Calculated properties

| Formula | Symmetry | System | Functional | Remark | Result |
|---|---|---|---|---|---|
| Li-Ni-Tl compound LiNi2Tl | P6_3/mmc | Cd_{Li} center, 1 out of 6 | DFT (PBE) | doubtful: it includes the strain energy of another functional's geometry | energy of substitution 0.58 eV |
| HfZrNbN3 | P3m1 | (11-20) surface, 4.8 Å film | DFT (PBE) | - | surface energy per unit area 2.47 J/m^2 |
| D03 Fe3Ga | Fm-3m | (110) surface, 4.0 Å film | DFT (PBEsol) | - | electronic DOS in a window of about ±0.2 eV centered on the Fermi energy 1.082 states/eV per atom; spin polarization ratio near the Fermi energy -45.58 %; maximum spin magnetic moment on a single atom 2.593 μ_B |
| MnRh | Pm-3m | (110) surface, 6.3 Å film | DFT (PBEsol) | - | surface energy per unit area 2.25 J/m^2 |
| Li-Pd-Sn compound LiPd2Sn | Fm-3m | V_{Pd}× center, 32-atom supercell, referenced to the pure elements | PET-MAD-S 1.6 (machine-learned potential) | - | energy of formation 1.03 eV |
| Fe-Pd compound FePd | P6_3/mmc | - | DFT (PBEsol) | - | single-crystal elastic constant C11 305.6 GPa; single-crystal elastic constant C12 150.9 GPa; single-crystal elastic constant C13 110.9 GPa; single-crystal elastic constant C33 351.4 GPa; single-crystal elastic constant C44 67.17 GPa; Poisson's ratio (Hill) 0.315 |
| SnGeO4 | I4_1md | (110)-oriented surface, t_film = 7.0 Å | DFT (PBE) | - | ionisation energy 7.99 eV |
| beta-InSe | - | 2D form, thickness of 2 layers | PET-OMAD-S+D3(BJ) (machine-learned potential) | - | cleavage energy 0.50 J/m^2 |